First-principles data

The neutral titanium self-interstitial in TiSiC₂ [R3m, No. 160] (28-site supercell) was studied in PBE (remark: doubtful: the moment doesn't fit the electron count, so bands are partly filled on this k-mesh), where its total spin moment ms of the cell equals 0.844 Bohr magnetons and its largest on-site spin moment equals 0.200 Bohr magnetons.
Within PBE, a neutral Si vacancy (4-fold site) in Ge3Si3N8 [R-3m] (28-atom cell) (remark: doubtful) is found to have a total spin moment ms of the cell of 0.198 Bohr magnetons and a largest on-site spin moment of 0.055 Bohr magnetons.
Within PBEsol, a neutral iron antisite on the lanthanum site in La₂FeAlO₆ [R3̄, No. 148] (40-site supercell) (remark: not the ground state; doubtful: the moment doesn't fit the electron count, so bands are partly filled on this k-mesh) is found to have a total spin moment ms of the cell of 15.23 Bohr magnetons and a largest on-site spin moment of 3.874 Bohr magnetons.
Within LDA, substitutional silicon on the indium site (next to 4 As) in ordered InP₀.₅As₀.₅ [R3m, No. 160] (25% Si-doped) (remark: doubtful) is found to have a total spin moment ms of the cell of 0.001 Bohr magnetons and a largest on-site spin moment of 0.001 Bohr magnetons.
Substitutional manganese on the silicon site in zinc-blende Si₀.₅Ge₀.₅ [F4̄3m, No. 216] (substitution level 1/16) was studied in LDA, where its total spin moment ms of the cell equals 3 Bohr magnetons and its largest on-site spin moment equals 3.779 Bohr magnetons.
Within PBE, a neutral vacancy on the nitrogen sublattice (site 6 of 6) in GaAl₅N₆ [Cm, No. 8] (36-site supercell) is found to have a total spin moment ms of the cell of 1 Bohr magnetons and a largest on-site spin moment of 0.043 Bohr magnetons.
A neutral vacancy on the nitrogen sublattice (next to 3 Ga and 1 In) in InGaAlN₃ [P3m1, No. 156] (24-site supercell) was studied in PBEsol (remark: doubtful), where its total spin moment ms of the cell equals 0.124 Bohr magnetons and its largest on-site spin moment equals 0.013 Bohr magnetons.
A neutral vacancy on the nitrogen sublattice (site 2 of 2) in Ga₂NAs [P3m1, No. 156] (32-site supercell) was studied in HSE06 (remark: doubtful), where its total spin moment ms of the cell equals 0.008 Bohr magnetons and its largest on-site spin moment equals 0.001 Bohr magnetons.
The neutral scandium self-interstitial in La₂YScO₆ [Amm2, No. 38] (30-site supercell) was studied in PBEsol (remark: doubtful), where its total spin moment ms of the cell equals 1 Bohr magnetons.
Substitutional selenium on the arsenic site (site 3 of 5) in Ga₃Al₃As₅Sb [P3m1, No. 156] (substitution level 1/15) was studied in PBEsol0 (remark: doubtful), where its total spin moment ms of the cell equals 0.499 Bohr magnetons and its largest on-site spin moment equals 0.017 Bohr magnetons.
A neutral vacancy on the copper sublattice in 3R-LaCuO₂ (32-site supercell) was studied in PBE, where its total spin moment ms of the cell equals 1 Bohr magnetons and its largest on-site spin moment equals 0.133 Bohr magnetons.
Within HSE06, substitutional indium on the lead site in rock-salt PbTe (substitution level 1/16) is found to have a total spin moment ms of the cell of 1 Bohr magnetons and a largest on-site spin moment of 0.222 Bohr magnetons.
Within HSE06, a neutral vacancy on the nitrogen sublattice (site 3 of 4) in alpha-Si₃N₄ (28-site supercell) (remark: doubtful) is found to have a total spin moment ms of the cell of 0.000 Bohr magnetons and a largest on-site spin moment of 0.000 Bohr magnetons.
Within revPBE, substitutional nitrogen on the oxygen site (next to 3 In and 1 Zn) in ordered Cd₀.₅Zn₀.₅In₂O₄ [I4̄m2, No. 119] (substitution level 1/16) is found to have a total spin moment ms of the cell of 1 Bohr magnetons and a largest on-site spin moment of 0.547 Bohr magnetons.
Substitutional sulfur on the carbon site (site 2 of 2) in Si₄CGe₃ [Pm, No. 6] (substitution level 1/4) was studied in PBE (remark: doubtful), where its total spin moment ms of the cell equals 0.384 Bohr magnetons and its largest on-site spin moment equals 0.024 Bohr magnetons.
Within r2SCAN, a neutral vacancy on the aluminum sublattice (site 4 of 4) in kyanite (Al₂SiO₅) (32-site supercell) is found to have a total spin moment ms of the cell of 3.001 Bohr magnetons and a largest on-site spin moment of 0.601 Bohr magnetons.
Substitutional antimony on the cadmium site in CsCdBr₃ [P6₃/mmc, No. 194] (substitution level 1/6) was studied in PBEsol (remark: doubtful: the moment doesn't fit the electron count, so bands are partly filled on this k-mesh), where its total spin moment ms of the cell equals 0.824 Bohr magnetons and its largest on-site spin moment equals 0.247 Bohr magnetons.
A neutral selenium antisite on the gallium site in a sheet of GaSe (36-site supercell) was studied in PBEsol, where its total spin moment ms of the cell equals 1 Bohr magnetons and its largest on-site spin moment equals 0.178 Bohr magnetons.
A neutral Li interstitial in SeS2 [C2] (24-atom cell) was studied in PBE+D3(BJ), where its total spin moment ms of the cell equals 1 Bohr magnetons and its largest on-site spin moment equals 0.194 Bohr magnetons.
Substitutional antimony on the tellurium site (next to 2 Y) in Ba₂YInTe₅ [P2₁, No. 4] (substitution level 1/20) was studied in PBE, where its total spin moment ms of the cell equals 1 Bohr magnetons and its largest on-site spin moment equals 0.305 Bohr magnetons.
A neutral vacancy on the germanium sublattice (site 3 of 7) in ordered Sn₀.₁₂₅Ge₀.₈₇₅ [P3m1, No. 156] (32-site supercell) was studied in PBE, where its total spin moment ms of the cell equals 0.001 Bohr magnetons and its largest on-site spin moment equals 0.000 Bohr magnetons.
Substitutional sulfur on the fluorine site in wurtzite LiF [P6₃mc, No. 186] (substitution level 1/18) was studied in r²SCAN+D3(BJ), where its total spin moment ms of the cell equals 1 Bohr magnetons and its largest on-site spin moment equals 0.459 Bohr magnetons.
Within PBE, a neutral Mo vacancy (site 1 of 2) in TiMoN2 [P3m1] (32-atom cell) (remark: doubtful) is found to have a total spin moment ms of the cell of 0.003 Bohr magnetons and a largest on-site spin moment of 0.001 Bohr magnetons.
Ti substituting for Sb in tetradymite-type Sb2SeTe2 [R-3m] (12.5% Ti) was studied in PBE0, where its total spin moment ms of the cell equals 1 Bohr magnetons and its largest on-site spin moment equals 0.869 Bohr magnetons.